monoclinic Cd$_3$Ga$_2$Te$_6$ [C2, no. 5] was studied in r2SCAN+rVV10, where its conduction-band density-of-states effective mass equals 0.15 m₀, its 300 K effective density of conduction-band states N$_C$ equals 1.4e+18 per cm³, its energy of the next conduction band above the lowest one equals 1.04 eV, its valence-band hole effective mass equals 0.63 m₀, its m*$_{DOS}$,h equals 1.3 m₀ and its valence-band effective DOS at 300 K equals 3.7e+19 per cm³. NaTlF4 [P4/mmm] was studied in r²SCAN, where its minimum Tl–F interatomic distance equals 2.28 Å and its minimum Na–F interatomic distance equals 2.37 Å. Within r²SCAN, orthorhombic Fe$_2$NiAl [Immm, no. 71] is found to have a real part of the relative permittivity at 633 nm of -5.9 and an Im(ε) at 633 nm of 14. Within r2SCAN shifted to the HSE06 gap, triclinic RbMn(SeO$_4$)$_2$ [P-1, no. 2] is found to have a refractive index (589 nm, 23° from c) of 1.74, a 589 nm refractive index along an indicatrix axis inclined at 33° to a of 1.78 and a refractive index at 589 nm in a direction 59° from the b axis of 1.85. Within r2SCAN+rVV10, rhombohedral Ga$_2$GeAt$_6$ [R3, no. 146] is found to have an avg. Bader vol. (Ga) of 18.7 Å^3, an avg. Bader vol. (Ge) of 22.2 Å^3 and an avg. Bader vol. (At) of 50.6 Å^3. Within r2SCAN+U+rVV10, rhombohedral Ag$_2$Mn$_3$Br$_8$ [R-3m, no. 166] is found to have a cell volume per atom of 26.8 Å^3/atom. Within r²SCAN, cubic Li$_2$ZnGe [F-43m, no. 216] is found to have an energy above the ground-state hull of 25 meV/atom, a cohesion energy of 2.49 eV/atom and a density of 4.45 g/cm3. When Li2ZnGe (low-temperature β, Li2ZnSi type, P-3m1) is measured, the density is 3.77 g/cm³ (X-ray density, X-ray diffraction). Within r²SCAN, orthorhombic YbZn$_2$ [Imma, no. 74] is found to have an unscreened free-electron (Drude) plasma energy of 4.02 eV, a minimum unscreened plasma energy over polarizations of 3.50 eV, an energy of the lowest-lying plasmon of 13.00 eV, a plasmonic FOM (−Re ε/Im ε) at 633 nm of 0.62, a solar absorptance α$_s$ (opaque) of 30 % and a visible light transmittance of a 10 nm film of 26 %.